Simulation summary

Q: What does DFT-r2SCAN give for Ta5V (P4/mmm) (-3% uniaxial strain along [110])?
A: The lattice constant a is 3.224 Å, the lattice constant c is 9.926 Å, the density is 15.40 g/cm³, the mean distance to the nearest neighbour is 2.756 Å, the shortest distance from Ta to its first shell of neighbours is 2.706 Å and the longest distance from Ta to its first shell of neighbours is 3.433 Å.

Task: estimate the DFT-r2SCAN result for MgHg6Se5Te2 (R3m) (-1.6% biaxial strain in the (0001) plane).
Answer: lattice constant a 4.371 Å, lattice constant c 76.94 Å, density 7.348 g/cm³, mean distance to the nearest neighbour 2.677 Å, shortest distance from Mg to its first shell of neighbours 2.563 Å and longest distance from Mg to its first shell of neighbours 2.737 Å

Q: What does DFT-PBEsol give for orthorhombic Sn₂Ge₃Si₃ (Cmm2)?
A: The lattice constant a is 8.154 Å, the lattice constant b is 8.205 Å, the lattice constant c is 5.824 Å, the density is 4.599 g/cm³ and the mean distance to the nearest neighbour is 2.456 Å.

In the lab, Lu2CCl2 (3R, R-3m) at ambient pressure shows a = 3.602, c = 27.16 Å.
Task: estimate the r2SCAN+D3(BJ) result for 3R-Lu₂CCl₂ (at 1.5 GPa).
Answer: lattice constant a 3.559 Å, lattice constant c 26.51 Å, density 7.414 g/cm³, mean distance to the nearest neighbour 2.525 Å, shortest distance from C to its first shell of neighbours 2.425 Å and longest distance from C to its first shell of neighbours 2.425 Å

Task: estimate the r2SCAN+D3(BJ) result for rhombohedral Ca₂P (R3̄m).
Answer: lattice constant a 4.189 Å, lattice constant c 20.23 Å, density 1.800 g/cm³, mean distance to the nearest neighbour 2.819 Å and mean distance from Ca to its 3 nearest neighbours 2.819 Å

Task: estimate the DFT-HSE06 result for Cd2AsI (I-42d).
Answer: lattice constant a 6.513 Å, lattice constant c 12.99 Å, density 5.145 g/cm³, mean distance to the nearest neighbour 2.707 Å, shortest distance from I to its first shell of neighbours 3.122 Å and longest distance from I to its first shell of neighbours 3.122 Å

Q: What does DFT-r2SCAN give for TiSiC2 (P-4m2) (-2% uniaxial strain along [001])?
A: The lattice constant a is 3.203 Å, the lattice constant c is 9.073 Å, the density is 3.567 g/cm³, the mean distance to the nearest neighbour is 1.941 Å, the shortest distance from C to its first shell of neighbours is 1.899 Å and the longest distance from C to its first shell of neighbours is 2.031 Å.

Q: What does DFT-HSE06 give for cubic AlNbO₄ (aluminum niobate) (F4̄3m)?
A: The lattice constant a is 8.249 Å, the density is 2.176 g/cm³ and the mean distance to the nearest neighbour is 1.760 Å.